First-principles data

Formula & Symmetry & System & Functional & Remark & Result \\
\hline
a-InGaZnO$_{4}$ & - & H atom (neighbours Zn at 1.75 Å (which has 3 O), In at 2.13 Å (5 O); nearest O at 2.59 and 2.70 Å; H at 1.91 Å) at an O vacancy holding two H (charge +1; as two H on metals; the missing O was bonded to 3 In and 1 Zn; nearest metals Zn at 1.7 Å, In at 2.3 Å, In at 2.3 Å, In at 2.5 Å and Zn at 3.0 Å) & HSE06 on r2SCAN geometries & a learned potential made the glass; the structure isn't a minimum in HSE06; this form is never the stable one in HSE06 & A$_{iso}$(¹H) 551 MHz; ¹H HFCC (smallest-magnitude principal component) 549 MHz; principal value of A(¹H) with the second-largest magnitude 551 MHz; ¹H HFCC (largest-magnitude principal component) 553 MHz \\
isolated Ti⁰–Rb⁰ atom pair & - & lowest unrestricted SCF solution located & scalar-relativistic r2SCAN & - & number of excess majority-spin electrons at a distance of 0.25 Å 1; number of excess majority-spin electrons at a distance of 0.3 Å 3; number of excess majority-spin electrons at a distance of 0.4 Å 1; number of excess majority-spin electrons at a distance of 0.45 Å 1; number of excess majority-spin electrons at a distance of 0.5 Å 1; number of excess majority-spin electrons at a distance of 0.6 Å 1 \\
In-Ga-Zn oxide (amorphous, 3:2:1 metal atomic ratio) & - & In atom (bonded to 6 O; 3.70 Å from the defect) at an O vacancy (charge +2; the missing O was bonded to 2 In and 1 Ga; nearest metals In at 2.0 Å, In at 2.4 Å, Ga at 2.6 Å, Ga at 3.0 Å and Ga at 3.4 Å) & r²SCAN & such values missed their lab check, which had only other elements; a learned potential made the glass; the sign means little, as η is near 1 & C_Q(¹¹⁵In) -168 MHz; electric field gradient asymmetry parameter 0.97 \\
In-Ga-Zn oxide (amorphous, 3:1:2 metal atomic ratio) & - & O atom (bonded to 1 In, 1 Ga and 1 Zn; 3.88 Å from the defect) at interstitial H (charge -1; as a hydroxyl; nearest metals In at 2.4 Å, In at 2.5 Å, Ga at 2.6 Å, Zn at 2.7 Å and Zn at 2.8 Å) & r²SCAN & not checked against measurements; a learned potential made the glass; metals trap two of the electrons, and in HSE06 such forms are almost never as stable as charge +1; without the cell's charged background, about 0.2 eV higher per unit of positive charge; with the core hole its sign may differ & initial-state O 1s binding energy relative to the average for oxygen in the defect-free film -0.23 eV; initial-state ΔBE(O 1s) vs. the same atom without the defect 0.11 eV \\
AsGa & - & fluorine-for-arsenic substitution (F$_{\mathrm{As}}$), charge state 0, off-center F resembling a vacancy-interstitial pair, defect density 1e20 cm⁻³ & PBEsol (partly with r2SCAN force constants) + T-matrix and Boltzmann transport & the same calculation in r2SCAN missed its lab check & mean phonon-defect scattering rate at 0.5 THz (force-constant perturbation only) 0.16 ns⁻¹; mean phonon-defect scattering rate at 1 THz (force-constant perturbation only) 4.4 ns⁻¹; mean phonon-defect scattering rate at 1.5 THz (force-constant perturbation only) 94 ns⁻¹; mean phonon-defect scattering rate at 2 THz (force-constant perturbation only) 66 ns⁻¹; mean phonon-defect scattering rate at 3 THz (force-constant perturbation only) 62 ns⁻¹; mean phonon-defect scattering rate at 4 THz (force-constant perturbation only) 87 ns⁻¹ \\
wurtzite-phase AlN(0001) layer between two tungsten (110) contacts held at the same potential & - & 12 cation layers thick, bcc W strained to match the film, abrupt interfaces, single domain & r2SCAN+rVV10 & this method missed its lab check; includes any change in the interface's bonding & electron barrier with polarization pointing away from the electrode minus that with it pointing toward the electrode -0.87 eV; Δφ$_{Bn}$ on switching P from pointing toward the electrode to pointing away from it, scaled to the thick-film limit -0.86 eV; effective charge-screening length l$_{eff}$ -0.028 Å \\
transition state of the gas-phase reaction Ru(EtCp)2 + Si(NH2)4 → Ru(NHSi(NH2)3)(EtCp) + EtCpH & - & singlet path; second reactant: a molecular model of an amino group; surface modeled: silicon nitride; EtCpH: 1-ethylcyclopentadiene & ωB97X-D3(BJ) & another of the model's groups binds in the highest saddle, which may lie too low & magnitude of the imaginary vibrational frequency 1300 1/cm; d(Ru–N) of the additional bond between the reactants 2.19 Å; order of the additional ruthenium-nitrogen bond between the two reacting species from Mayer analysis 0.41; net Hirshfeld charge on the first reactant moiety -0.01 e \\
Pt$_{2}$Si & I4/mmm, tetragonal & chlorine-for-silicon substitution (Cl$_{\mathrm{Si}}$) & PBEsol + defect scattering theory & not checked against measurements & orientationally averaged specific residual resistivity (dilute limit) 24.2 μΩ cm per at.% \\
surface reaction Al(CH3CH(CH2)CH3)2(ads) + RuCl4(ads) → Al(CH3CH(CH2)CH3)2Cl(ads) + RuCl3(ads) on Al-terminated RuAl(100) & - & - & harmonic transition-state theory on rev-vdW-DF2 & this method missed its lab check on barriers; a bond is so stretched that an adsorbate may be little more than its pieces; the barrier may be too low, as DFT didn't follow the whole path & log10 of the reverse rate constant in s⁻¹ at 300 °C, per site at unit coverages 3.9 \\
gas-phase oxygen atom transfer (OAT) reaction of CuCl with N$_{2}$O forming CuOCl and N$_{2}$ & - & - & ωB97X-D3(BJ) & - & q$_{Hirshfeld}$(Cu) in the first reactant 0.42 e; second reactant's reacting N–O bond length 1.18 Å; Mayer bond order of the reacting N-O bond in the second reactant 1.74; q$_{Hirshfeld}$(N) at the reaction site in reactant 2 0.22 e \\
CH3CCH adsorbed on Si-terminated C54-TiSi2(111) & - & - & optB88-vdW//rev-vdW-DF2 & the same calculation in rev-vdW-DF2 missed its lab check & adsorption energy E$_{ads}$ (negative = bound) -2.33 eV; formation energy relative to CH$_{4}$(g) and H$_{2}$(g) 2.44 eV \\
zinc-blende AlP & F$\bar{4}$3m, cubic & vacant P lattice site, net charge +3 e & PBEsol & a lower structure may have been missed; this charge state may not be the stable one & d(vac–Al) for the 4 Al atoms closest to the vacancy 2.94 Å \\
added Co atom in a-SiN:H (H content 20 at.%) & - & defect charge +3, E$_{F}$ at mid-gap, mean over cells (lowest-energy site in each) & HSE06 on r2SCAN geometries & not checked against measurements; the glass is a bond-switching model; charge or spin leaves the guest in some cells; an electronic state is unsure & solution energy relative to a free Co atom 1.38 eV \\
bismuth adatom on free-standing single-layer 1T-ZrSe$_{2}$ & - & - & HSE06 & not checked against measurements & E^f[X^0] with μ_Bi fixed at bulk elemental Bi 1.83 eV \\
beta-N$_{4}$Si$_{3}$ & P6$_{3}$/m, hexagonal & nitrogen vacancy (V$_{\mathrm{N}}$), N site, CN = 3 (Si), d$_{avg}$ = 1.73 Å, M = 1 μB (q = +2), 0 μB (q = +1) & HSE06 & one charge is never the lowest (negative U) & (2+/1+) level relative to the valence band maximum 0.06 eV; (2+/1+) level's depth below the conduction band minimum 5.71 eV \\
Ta2N & P-31m & F trapped at a vacancy of N, the lowest of the inequivalent N sites & r²SCAN & not checked against measurements; includes the vacancy's move to another kind of site & log10 of the vacancy-to-host-atom ratio at which half of the fluorine is trapped at 100 °C -12.8; log10 of the vacancy-to-host-atom ratio at which half of the fluorine is trapped at 400 °C -7.4; log10 of the vacancy-to-host-atom ratio at which half of the fluorine is trapped at 800 °C -4.9 \\
Rh cluster of 2 atoms on the hydroxylated α-Al$_{2}$O$_{3}$(0001) surface, with 15.3 bridging OH per nm² & - & unreacted on the surface & HSE06+D3(BJ)//r2SCAN+rVV10 & the same calculation in r2SCAN+rVV10 missed its lab check & energy of the heaped or upright form less the flat-lying form -0.11 eV \\
In-Ga-Zn oxide (amorphous, 2:1:1 metal atomic ratio) & - & In atom (neighbours O at 2.07, 2.09, 2.20, 2.23, 2.26 and 2.30 Å; nearest metal In at 3.17 Å; 2.73 Å from the defect) at interstitial H (charge 0; as H on metal; nearest metals Zn at 1.7 Å, In at 2.5 Å, Ga at 2.6 Å, In at 2.7 Å and In at 2.7 Å) & HSE06 on r2SCAN geometries & a learned potential made the glass; this form is never the stable one in HSE06 & site-projected s spin magnetisation (PAW sphere) -0.002 electrons; α minus β p-electron population in the atom's PAW sphere -0.002 electrons; l = 2 spin population in the atom's PAW augmentation sphere -0.001 electrons \\
thermal ALD of Ru on Ru(10-15) from Ru(C6H6)(chd), then H2O & - & doses: 10 Pa for 2 s then 100 Pa for 10 s, with 5 s purges, chd: 1,3-cyclohexadiene & a mean-field microkinetic model on optB88-vdW//rev-vdW-DF2 (worse than guessing on published processes) & this model missed its lab check; every site acts as a step edge in the model; the precursor already loosens a ligand as it lands; the model has no sink for the precursor's carbon, so any that stays limits growth; self-limited growth & net areal density of Ru atoms added per cycle at 300 °C 13 atoms/nm² \\
In_4/H:Si(100)-(2×1), each dimer atom singly H-capped & - & unreacted on the surface & PBEsol & the same calculation in r2SCAN+rVV10 missed its lab check; rests on an intact structure that is metastable against reacting with the surface; the flat form isn't level & energy of the heaped or upright form less the flat-lying form 0.31 eV \\
In-Ga-Zn oxide (amorphous, 1:4:1 metal atomic ratio) & - & O atom (of a hydroxyl; neighbours Ga at 1.87 Å (which has 4 O), Ga at 2.11 Å (6 O), Ga at 2.22 Å (5 O); H at 1.008 Å; 1.01 Å from the defect) at an O vacancy holding two H (charge +2; as one H on metal and a hydroxyl; the missing O was bonded to 1 In and 2 Ga; nearest metals Ga at 1.6 Å, Ga at 2.0 Å, In at 2.6 Å, Ga at 3.2 Å and Ga at 3.3 Å) & r2SCAN ΔSCF & a learned potential made the glass; without the cell's charged background, about 0.2 eV higher per unit of positive charge & O 1s XPS binding energy shift vs. the mean over O atoms in the defect-free film 1.27 eV \\
α-PbO2-type TiO2 with 2 Al for Ti and 1 Mo for Ti in 8 formula units & - & lowest arrangement found, stress-free, space group C2 & r2SCAN+rVV10 & not checked against measurements; the α-PbO2-type cell's phonons weren't tested & average bond length d$_{av}$ of Ti 1.928 Å; effective coordination number of Ti 5.2; average bond length d$_{av}$ of Mo 1.870 Å; effective coordination number of Mo 5.1; average bond length d$_{av}$ of Al 1.903 Å; effective coordination number of Al 5.9 \\
gaseous AlH(tBu) & - & name: (tert-butyl)hydridoaluminium & binary-encounter-Bethe (BEB) theory on Hartree-Fock orbitals with an ωB97M-V threshold & not checked against measurements & total cross section for ionization by electron impact at 8 eV 0.268 Å²; total cross section for ionization by electron impact at 10 eV 0.786 Å²; total cross section for ionization by electron impact at 12 eV 1.46 Å²; total cross section for ionization by electron impact at 15 eV 2.96 Å²; total cross section for ionization by electron impact at 20 eV 6.34 Å²; total cross section for ionization by electron impact at 30 eV 11.0 Å² \\
Si$_{2}$H$_{6}$ on m-HfO$_{2}$($\bar{1}$11) bearing 2.3 singly coordinated OH, 2.3 bridging OH and 2.3 molecular H$_{2}$O per nm² & - & molecularly adsorbed at 0.76 per nm² & RPBE-D3//r2SCAN+rVV10 & not checked against measurements & adsorption energy (negative if bound) -0.46 eV \\